r2SCAN meta-GGA run on tetragonal LiGa₂Ge₂ in I4̄2d, (1 0 1) slab finished: E_surf = 0.84 J/m²
r2SCAN meta-GGA run on tetragonal MnIn in P4/mmm, (2 0 1) slab finished: E_surf = 0.91 J/m²
r²SCAN+rVV10 run on Zr5Pb2Te in Cmcm, (001) surface finished: E_surf = 1.40 J/m²
r2SCAN meta-GGA run on tetragonal LiTiO₂ in P4̄m2, (0 0 1) slab finished: E_surf = 0.93 J/m²
r2SCAN meta-GGA run on hcp Ag in P6₃/mmc, (101̄1) slab finished: E_surf = 0.97 J/m² [experiment: Ag (phase not stated): mean surface energy = 1.12 J/m² (at melting point)]
r²SCAN+rVV10 run on rhombohedral Ge₂SbTe₂ in R3m, (112̄0) slab finished: E_surf = 0.54 J/m²
r2SCAN meta-GGA run on monoclinic ScGaTi₄Nb₂O₁₆ in P2, (0 1 0) slab finished: E_surf = 1.14 J/m²
r2SCAN meta-GGA run on orthorhombic Mn₂Fe₂PS₃ in Amm2, (1 0 2) slab finished: E_surf = 0.72 J/m²
r²SCAN+rVV10 run on α-PbSnF4 in P4/nmm, (001) surface finished: E_surf = 0.17 J/m²
r2SCAN meta-GGA run on monoclinic Al₃AsS₃ in Cm, (0 0 1) slab (remark: may be polar) finished: E_surf = 0.79 J/m²
r2SCAN meta-GGA run on cubic ordered Ta₀.₅Nb₀.₅Co₃ in Fm3̄m, (1 0 0) slab finished: E_surf = 2.63 J/m²
r2SCAN meta-GGA run on rhombohedral Na₂Li₂Zn₁₅ in R3̄m, (011̄2) slab finished: E_surf = 0.87 J/m²
DFT (PBEsol) run on Tc5Si3 in I4/mcm, (110) surface finished: E_surf = 2.49 J/m²
r2SCAN meta-GGA run on tetragonal Nb₂FeOsSb₂ in P4̄m2, (1 1 2) slab, spin-paired calculation finished: E_surf = 2.06 J/m²
r2SCAN meta-GGA run on rhombohedral LaGdAl₂O₆ in R32, (101̄4) slab finished: E_surf = 1.52 J/m²
r2SCAN meta-GGA run on cubic NiCuAl₂ in Fm3̄m, (1 1 1) slab, spin-paired calculation finished: E_surf = 1.72 J/m²
r2SCAN meta-GGA run on monoclinic RbNb₃O₈ in P2₁/m, (1 0 0) slab finished: E_surf = 0.12 J/m²
r2SCAN meta-GGA run on tetragonal NaZnSb in P4/nmm, (1 0 3) slab finished: E_surf = 0.36 J/m²
r2SCAN meta-GGA run on Fe9AsTe7 in P4mm, (101) surface finished: E_surf = 0.45 J/m²
DFT (PBEsol) run on Ca5Sm2Rh in C2/m, (100) surface finished: E_surf = 0.45 J/m²
r2SCAN meta-GGA run on Zr4O5N2 in Fmm2, (021) surface finished: E_surf = 1.19 J/m²
r2SCAN meta-GGA run on tetragonal MnAlSi in I4mm, (0 0 1) slab, spin-paired calculation (remark: may be polar) finished: E_surf = 2.20 J/m²
r2SCAN meta-GGA run on hexagonal Sc₂B₂Se in P6̄m2, (112̄3) slab finished: E_surf = 1.37 J/m²
r2SCAN meta-GGA run on tetragonal K₂LiAgTeSe in P4/nmm, (1 0 2) slab finished: E_surf = 0.33 J/m²
r2SCAN meta-GGA run on tetragonal ordered PtHg₀.₂Zn₀.₈ in P4/m, (2 1 1) slab finished: E_surf = 1.29 J/m²
r2SCAN meta-GGA run on CdAs2 in I4122, (100) surface finished: E_surf = 0.54 J/m²
r²SCAN+rVV10 run on (NH4)2K10NaZn6RhF28 in P1, (001) surface finished: E_surf = 0.28 J/m²
r²SCAN+rVV10 run on orthorhombic CaNiCo₂O₆ in Cmcm, (3 1 2) slab, spin-paired calculation finished: E_surf = 1.79 J/m²
r2SCAN meta-GGA run on monoclinic ordered Cd₀.₅Zn₀.₅Sb₀.₅As₀.₅ in P2₁/c, (1 0 0) slab finished: E_surf = 0.43 J/m²
r2SCAN meta-GGA run on orthorhombic La₂BiSbO₄Se₂ in Amm2, (1 1 3) slab finished: E_surf = 0.74 J/m²
r²SCAN+rVV10 run on HBO in Pmmn, (001) surface finished: E_surf = 0.13 J/m²
r2SCAN meta-GGA run on cubic CoCu₃Be₄ in Im3̄m, (1 1 0) slab finished: E_surf = 2.18 J/m²